## alpha-titanium, (0001) slab, t_film = 4.6 Å
DFT (PBE) results
remark: doubtful: it includes the strain energy of another functional's geometry
surface formation energy: 1.90 J m-2
lab value: Ti (P63/mmc): mean surface energy = 1.7 J/m²

## V2RuCoGe2 [Pmn21], (100) surface, 3.8 Å film
DFT-LDA results
workfunction: 4.66 eV

## InGaSe2 [P63mc], sheet, 2 layers
optB86b-vdW results
remark: doubtful
E_vac − E_VBM: 5.56 eV

## B2 cobalt aluminide, neutral Al monovacancy (V_Al), supercell size: 32 atoms
DFT (PBE) results
density of states N(E) averaged over approximately E_F ± 0.4 eV: 0.408 states/eV per atom

## SnHfPb₂O₆ [P4mm, #99]
DFT (PBEsol) results
cell parameter a: 4.105 Å
cell length c: 8.235 Å
theoretical density: 9.662 g/cm^3
mean nearest-neighbour (NN) spacing: 2.138 Å
mean interatomic distance between hafnium and its 6 nearest neighbouring atoms: 2.065 Å

## MoReS2Te2 [Cm]
PBE+D3(BJ) results
average spacing between adjacent layers: 6.600 Å

## ordered Ga₀.₆Al₀.₄Sb [Imm2, #44], (1 0 0) slab, t_film = 4.3 Å
r2SCAN meta-GGA results
surface formation energy: 0.50 J m-2

## Zn₃CdSe₂Te₂ [Cmm2, #35]
DFT (PBEsol) results
electron effective mass: 0.06 m0

## SnC (tin carbide) [Pnnm, #58], (0 0 1) slab, t_film = 7.1 Å
DFT (PBE) results
remark: doubtful: it includes the strain energy of another functional's geometry
surface formation energy: 0.44 J m-2

## Si₃N₄ (silicon nitride), thin (0001)-oriented layer, ~7 Å thick, outermost N replaced by As
PBE+D3(BJ) results
computed energy gap: 1.15 eV

## PdSeS [P2₁/c, #14], (0 1 0) slab, t_film = 5.8 Å
DFT (PBEsol) results
mean nearest-neighbour (NN) spacing: 2.262 Å
film thickness measured between the outermost atomic centers: 4.833 Å
minimum distance between any two atoms: 2.122 Å

## CsLiTeO4 [I-4], Mo substituting for Te, 1 in 4
DFT (PBE) results
computed width of the largest electronic gap close to E_F: 2.964 eV
computed energy gap between occupied and unoccupied states: 2.964 eV

## BiTeI (bismuth telluroiodide) [P3m1, #156], two-dimensional (2D) nanosheet, 1 layer thick
HSE06@PBE results
computed energy gap: 2.11 eV
lab value: bulk BiTeI (P3m1): optical gap = 0.46 eV (E parallel to c, possibly direct transition)

## Rh₂CuSe₄ [I4₁/amd, #141], neutral Rh-on-Cu antisite defect (Rh_Cu), pure-element reservoirs, 28-atom supercell
DFT (PBEsol) results
ΔE_f: 0.12 eV

## Y₂AsPO₈ [I-4m2, #119]
MACE-MPA-0+D3(BJ) (machine-learned potential) results
polycrystalline shear modulus in the Voigt-Reuss-Hill approximation: 57.37 GPa
Young's modulus (Voigt–Reuss–Hill average): 151.3 GPa
largest normal-mode wavenumber at the simulation cell's Brillouin-zone center: 988.4 cm-1
polycrystalline Poisson's ratio ν (Hill average): 0.318
longitudinal wave speed c_L in a polycrystal: 6.959 km s⁻¹
v_t (polycrystal): 3.592 km s⁻¹

## AlSb (aluminum antimonide), (1 1 0) slab, t_film = 13.1 Å
HSE06@PBE results
conduction band minimum below the vacuum level: 3.88 eV
lab value: electron affinity = 3.65 eV (single crystal, (110) face, photoelectric threshold minus gap)

## In₂CN [R-3m, #166], (11-20) slab, t_film = 5.0 Å
DFT (PBE) results
density of states N(E) averaged over approximately E_F ± 0.2 eV: 0.600 states/eV per atom

## AlCoRhTi [P4mm, #99], (1 1 0) slab, t_film = 6.4 Å
RPBE results
remark: doubtful: it includes the strain energy of another functional's geometry
surface formation energy: 1.49 J m-2

## GeTe, (10-10) film, about 7 Å thick, with S for the outermost Te
r²SCAN+SOC results
E_vac − E_VBM: 5.01 eV

## MoTiSi₂ [Imm2, #44]
DFT-LDA results
density of states N(E) averaged over approximately E_F ± 0.2 eV: 0.418 states/eV per atom
average v_F: 4.621 10⁵ m/s

## ZrSe₂ (zirconium diselenide), Zr-site Sc (Sc_Zr) in a sheet, 1 of 12 replaced
MACE-MPA-0 (machine-learned potential) results
substitution energy E_sub: 0.08 eV

## α-quartz germania [P3₁21, #152], (0001) slab, t_film = 5.6 Å
PBEsol+D3 results
conduction band minimum below the vacuum level: 6.24 eV

## SnSi5C6 [P3m1], B substituting for C (site 6 of 6), 1 in 24
HSE06 hybrid DFT results
computed width of the largest electronic gap close to E_F: 1.547 eV
computed energy gap between occupied and unoccupied states: 0.000 eV

## wurtzite AlAs [P63mc], (10-10) surface, 6.9 Å film
DFT (PBEsol) results
conduction band minimum below the vacuum level: 3.91 eV
lab value: AlAs (F-43m): electron affinity = 3.5 eV (300 K)